Calculated properties

r2SCAN + T-matrix and Boltzmann transport predicts that a S atom occupying a C lattice site (S_C) in 4H-SiC (space group P6₃mc) (4H polytype, C(h) site, q = +2, no phonon-carrier scattering, defect concentration 1×10²⁰ cm⁻³) (remark: this method missed its lab check on dopants that give free carriers; the defect's scattering is probably a little low) has an in-plane (⊥ c) lattice thermal conductivity at room temperature of 297 W/m-K and a κL ∥ c at room temperature of 259 W/m-K.
r2SCAN + T-matrix and Boltzmann transport gives the Ni interstitial (Niᵢ) in cubic InP (space group F4̄3m) (charge state q = 0) (remark: this method missed its lab check) a lattice contribution to the thermal conductivity at room temperature with 1 × 10¹⁷ defects per cm³ of 63.4 W/m-K, a phononic thermal conductivity at room temperature with 1 × 10¹⁸ defects per cubic centimeter of 57.6 W/m-K, a lattice thermal conductivity (LTC) with 1 × 10^19 defects/cm^3 at room temperature of 39.5 W/m-K, a phonon thermal conductivity at room temperature and a defect density of 1 × 10²⁰ cm⁻³ of 20.2 W/m-K and a κph (T = 300 K, n_def = 1 × 10²¹ cm⁻³) of 9.95 W/m-K.
r2SCAN + T-matrix and Boltzmann transport gives interstitial N in α-Al2O3 (space group R-3c) (charge -3, no free-carrier scattering, 1e20 defects/cm³, averaged over directions) (remark: this method missed its lab check on dopants that give free carriers; the defect's scattering is probably a little low) a phonon thermal conductivity at room temperature including only the defect's force-constant perturbation and not its mass of 28.5 W/m-K.
HSE06 (partly with r2SCAN force constants) + T-matrix and Boltzmann transport gives a C atom occupying a N lattice site (C_N) in wurtzite AlN (defects of charge -1 at 1 × 10²⁰ cm⁻³, no scattering by free electrons or holes) (remark: the same calculation in r2SCAN missed its lab check on dopants that give free carriers; the defect's scattering is probably a little low; the change in the bonds probably reaches beyond the atoms calculated) an in-plane (⊥ c) lattice thermal conductivity at room temperature of 309 W/m-K and a κL ∥ c at room temperature of 279 W/m-K.
r2SCAN + T-matrix and Boltzmann transport predicts that a P atom occupying a Ga lattice site (P_Ga) in ZnInGaO₄ (space group R3m) (ordered cell, q = +2, no phonon-electron scattering, n_def = 1e20 cm⁻³, isotropic average) (remark: this method missed its lab check on dopants that give free carriers; the defect's scattering is probably a little low; the real, disordered material conducts heat much less well) has a lattice thermal conductivity at room temperature with a boundary scattering length of 20 nm of 4.98 W/m-K, a lattice thermal conductivity at room temperature with a boundary scattering length of 100 nm of 8.69 W/m-K and a lattice thermal conductivity at room temperature with a boundary scattering length of 1000 nm of 14.7 W/m-K.
PBEsol (partly with r2SCAN force constants) + T-matrix and Boltzmann transport gives a substitutional N dopant (N_Si) in diamond cubic Si (charge state -1, off-center N, free-carrier scattering neglected, defect concentration 1×10²⁰ cm⁻³) (remark: the same calculation in r2SCAN missed its lab check on dopants that give free carriers; from a small supercell, whose images affect the defect strongly; sensitive to a small gap between the defect's levels) a lattice thermal conductivity at room temperature with a boundary scattering length of 20 nm of 10.6 W/m-K, a lattice thermal conductivity at room temperature with a boundary scattering length of 100 nm of 17.9 W/m-K and a lattice thermal conductivity at room temperature with a boundary scattering length of 1000 nm of 25.9 W/m-K.
HSE06 (partly with r2SCAN force constants) + T-matrix and Boltzmann transport predicts that a Zr atom occupying a Hf lattice site (Zr_Hf) in monoclinic HfO₂ (space group P2₁/c) (direction-averaged value for charge-neutral defects) (remark: the same calculation in r2SCAN missed its lab check; the host's anharmonic force constants fit less well than usual) has a lattice contribution to the thermal conductivity at room temperature with 1 × 10¹⁷ defects per cm³ of 13.1 W/m-K, a phononic thermal conductivity at room temperature with 1 × 10¹⁸ defects per cubic centimeter of 13.1 W/m-K, a lattice thermal conductivity (LTC) with 1 × 10^19 defects/cm^3 at room temperature of 13.0 W/m-K, a phonon thermal conductivity at room temperature and a defect density of 1 × 10²⁰ cm⁻³ of 12.6 W/m-K and a κph (T = 300 K, n_def = 1 × 10²¹ cm⁻³) of 10.5 W/m-K.
r2SCAN + T-matrix and Boltzmann transport gives a substitutional Fe dopant (Fe_C) in cubic diamond (C) (charge state q = 0) (remark: this method missed its lab check; rough, as it's largely extrapolated to long waves) a κph (T = 300 K, n_def = 1 × 10²¹ cm⁻³) of 199 W/m-K.
PBEsol (partly with r2SCAN force constants) + T-matrix and Boltzmann transport predicts that a Be atom occupying a Si lattice site (Be_Si) in beta-Si₃N₄ (defect charge -2, conc. 1E20 cm-3, w/o free-carrier scattering, directional avg.) (remark: the same calculation in r2SCAN missed its lab check on dopants that give free carriers; the defect's scattering is probably a little low; the change in the bonds probably reaches beyond the atoms calculated; this method makes the pure crystal's conductivity far too high) has a lattice thermal conductivity at room temperature with a boundary scattering length of 20 nm of 20.3 W/m-K, a lattice thermal conductivity at room temperature with a boundary scattering length of 100 nm of 46.8 W/m-K and a lattice thermal conductivity at room temperature with a boundary scattering length of 1000 nm of 92.4 W/m-K.
r2SCAN + T-matrix and Boltzmann transport predicts that an Y atom occupying a Mg lattice site (Y_Mg) in MgO (space group Fm3̄m) (defects of charge +1 at 1 × 10²⁰ cm⁻³, no scattering by free electrons or holes) (remark: this method missed its lab check on dopants that give free carriers; the defect's scattering is probably a little low) has a phonon thermal conductivity at room temperature with defect-induced force-constant changes but no mass difference of 45.2 W/m-K.
HSE06 (partly with r2SCAN force constants) + T-matrix and Boltzmann transport gives a Hf atom occupying a Ga lattice site (Hf_Ga) in β-Ga₂O₃ (octahedral Ga site, +1 charge state, free-carrier scattering neglected, defect concentration 1×10²⁰ cm⁻³, directionally averaged) (remark: the same calculation in r2SCAN missed its lab check on dopants that give free carriers) a lattice thermal conductivity at room temperature with defect scattering from the mass difference only of 14.0 W/m-K.
PBEsol (partly with r2SCAN force constants) + T-matrix and Boltzmann transport predicts that a Ti atom occupying a Zn lattice site (Ti_Zn) in zincite (ZnO) (defects of charge +2 at 1 × 10²⁰ cm⁻³, no scattering by free electrons or holes) (remark: the same calculation in r2SCAN missed its lab check on dopants that give free carriers; the defect's scattering is probably a little low) has an in-plane (⊥ c) lattice thermal conductivity at room temperature of 35.2 W/m-K and a κL ∥ c at room temperature of 37.1 W/m-K.
r2SCAN + T-matrix and Boltzmann transport predicts that a C atom occupying a P lattice site (C_P) in 3C-GaP (defects of charge -1 at 1 × 10²⁰ cm⁻³, no scattering by free electrons or holes) (remark: this method missed its lab check on dopants that give free carriers) has a lattice thermal conductivity at room temperature with defect scattering from the mass difference only of 97.5 W/m-K.